With PET-OMat-S (machine-learned potential), we obtain for monoclinic Al2InNSb2 (space group Cm) a volume of 23.7 Å3/atom.
With PBEsol, we obtain for tetragonal Al2CoMn (space group P4/mmm) a volume of 11.8 Å3/atom.
Calculations on monoclinic TaHfTi2C2N2 (space group C2/m) with HSE06 yield a volume of 10.5 Å3/atom.
Calculations on tetragonal CrV8 (space group I4/mmm) with BEEF-vdW yield a volume of 13.2 Å3/atom.